DFT results

CH$_3$CH$_2$CH* → CH$_3$CH$_2$C* + H* on the Al-terminated RuAl(100) surface by RPBE//rev-vdW-DF2 (remark: not checked against measurements) -> reaction energy (each species adsorbed separately) 0.83 eV